Computed values

ferroelectric orthorhombic hafnium oxide, Mg replacing Hf complexed with Mg replacing Hf (Mg_Hf–Mg_Hf), charge -1, spin 1/2, about C1 symmetry, nucleus: Mg with 7 O at 1.95 to 2.35 Å, part of the defect, 2.06 Å from the atom with the most spin by DD-PBE0 on HSE06 geometries (remark: this charge is never the stable one; the electron may be partly the host's own; the sign means little, as η is near 1) => quadrupole coupling eQVzz/h of ²⁵Mg 5.84 MHz